Crystal, Symmetry, System, Method, Remark, Defect formation energy [eV]
orthorhombic HfPdSi, #62, "neutral Si interstitial (Siᵢ), 24-atom supercell, elemental reference states", rSCAN, doubtful: it includes the strain energy of another functional's geometry, 4.12
rhombohedral CdPb₃Se₂Te₂, #166, "neutral Pb-on-Cd antisite defect (PbCd), 32-atom supercell, elemental reference states", GGA-PBEsol, -, -0.06
rhombohedral Au₄Y₃, #148, "neutral Y vacancy defect (VY), Au-rich environment, 28 atoms per supercell", GGA-PBEsol, -, 0.78
monoclinic CaCu₄Ge₄La, #12, "neutral La interstitial (Laᵢ), 30-atom supercell, elemental reference states", GGA-PBE, -, 1.71
cubic HTi, #225, "neutral H vacancy defect (VH), H-rich environment, 54 atoms per supercell", rSCAN, doubtful: it includes the strain energy of another functional's geometry, 0.80
tetragonal Ge, #96, "neutral F interstitial defect (Fᵢ), 24-atom supercell, elemental reference states", PET-MAD-S 1.6 (machine-learned potential), -, -2.30
orthorhombic Si₄TiW, #22, "neutral Si vacancy defect (VSi) (next to 9 Si, 3 Ti and 2 W), 36-atom supercell, elemental reference states", PET-MAD-S 1.6 (machine-learned potential), -, 1.29
rhombohedral CoCuMn₂Sb₂, #160, "neutral Mn vacancy defect (VMn) (4-fold site), 24-atom supercell, elemental reference states", GGA-PBEsol, doubtful: it includes the strain energy of another functional's geometry, 0.36
NiSb2, Pnnm, "neutral Sb interstitial, 24-atom cell, Ni-rich", AM05, doubtful: it includes the strain energy of another functional's geometry, 2.22
Ge₂SSe, -, "neutral Se vacancy defect (VSe) in a sheet, 32-atom supercell, elemental reference states", LDA, doubtful, 2.05
fluorite-type CoSi₂, #225, "neutral Si vacancy defect (VSi), Si-rich environment, 24 atoms per supercell", WC, doubtful: it includes the strain energy of another functional's geometry, 2.82
Mg5ZnO6, C2/m, "neutral O vacancy (next to 6 Mg), 36-atom cell, from the pure elements", GGA-PBE, -, 6.65
trigonal GaSSeTl, #156, "neutral Se vacancy defect (VSe) (next to 3 Tl), 32-atom supercell, elemental reference states", PET-OMat-S+D3(BJ) (machine-learned potential), -, 0.96
monoclinic Ge₃Si₇, #8, "neutral Ge-on-Si antisite defect (GeSi) (site 4 of 7), Si-rich environment, 30 atoms per supercell", MS2, doubtful: it includes the strain energy of another functional's geometry, -0.08
tetragonal OSeZr, #129, "neutral Se vacancy defect (VSe), 24-atom supercell, elemental reference states", PET-OMat-S (machine-learned potential), -, 2.55
orthorhombic N₂NbTa, #38, "neutral N vacancy defect (VN), +3% biaxial (112̄0) strain, 32-atom supercell, elemental reference states", GGA-PBEsol, doubtful: it includes the strain energy of another functional's geometry, 3.68
trigonal Ge₅Si₃, #156, "neutral H interstitial defect (Hᵢ), Ge-rich environment, 32 atoms per supercell", GGA-PBE, doubtful: it includes the strain energy of another functional's geometry, 1.57
Ge5Si, Imm2, "neutral Ge-on-Si antisite, under -0.75% of biaxial strain in the (001) plane, 54-atom cell, Ge-rich", GGA-PBEsol, doubtful, 0.04
Ni3Sn, P63/mmc, "neutral Ni-on-Sn antisite, 24-atom cell, Ni-rich", PET-OMat-S (machine-learned potential), -, 0.74
cubic Al₃InN₄, #221, "neutral Al-on-In antisite defect (AlIn), 32-atom supercell, elemental reference states", MACE-MPA-0 (machine-learned potential), -, -4.76
Hf3ZrSe8, P-3m1, "neutral Hf vacancy (site 1 of 2), 36-atom cell, from the pure elements", PBE+D3(BJ), -, 7.25
MoSeTe, P-6m2, "neutral Mo-on-Te antisite, 24-atom cell, from the pure elements", PET-MAD-S 1.6 (machine-learned potential), doubtful: it includes the strain energy of another functional's geometry, 3.59
hexagonal GeNa₆Se, #187, "neutral Na vacancy defect (VNa) (11-fold site), 24-atom supercell, elemental reference states", SevenNet-0 (machine-learned potential), -, 0.30
monoclinic AlGa₃N₂P₂, #8, "neutral H interstitial defect (Hᵢ), 32-atom supercell, elemental reference states", r²SCAN, -, 1.04